With r2SCAN+rVV10, we obtain for Sr3ScZr2As6 (strontium scandium zirconium arsenide) (C2/m) a L* of 69, a CIELAB a* of -3, a color parameter b* of 14 and a C* value in CIELAB color space of 15.